1. heterostructure of monolayer WS2 on polar monolayer α-In2Se3, √7×√7 on 2×2 coincidence cells with 19° rotation, polar layer strained, dipole flipped from away from WS2 to toward it: rev-vdW-DF2 (remark: not checked against measurements; sensitive to the choice of valence shells) ΔE per unit area 1.29 meV/Å^2
2. monolayer boron phosphide on a polar monolayer of CuInP2Se6, 2×2 on 1×1 cells, the polar layer strained to fit, as the polar layer's dipole switches from away from boron phosphide to toward it: r²SCAN+rVV10 (remark: not checked against measurements) ΔE per unit area -1.37 meV/Å^2, change in the electrostatic potential jump across the slab (upper minus lower vacuum) 0.736 V, change in the valence band offset (boron phosphide's edge minus the polar layer's) -0.321 eV, change in the conduction band offset (boron phosphide's edge minus the polar layer's) -0.436 eV, change in the mean electrostatic potential at boron phosphide's atoms relative to the polar layer's 0.361 V
3. monolayer ZrS2 on a polar monolayer of CuBiP2S6, √3×√3 on 1×1 cells, rotated by 30°, the polar layer strained to fit, as the polar layer's dipole switches from away from ZrS2 to toward it: HSE06-D3(BJ) on r²SCAN+rVV10 geometries (remark: not checked against measurements; probably too large, from the D3 term) ΔE per unit area -3.14 meV/Å^2
4. single HfSe2 sheet on a polar monolayer In2S3 substrate of the α-In2Se3 structure type, 1×1 on 1×1 unit cells, polar layer strained to match, value with its dipole toward HfSe2 minus value with it pointing away: rev-vdW-DF2 (remark: not checked against measurements; rough, as the gap is nearly or fully closed; sensitive to the choice of valence shells) ΔE per unit area 0.84 meV/Å^2
5. ML WSe2 atop polar ML CuBiP2Se6, 2×2 on 1×1 unit cells, polar layer strained to match, value with its dipole toward WSe2 minus value with it pointing away: optB86b-vdW (remark: not checked against measurements; sensitive to the choice of valence shells) ΔE per unit area -1.05 meV/Å^2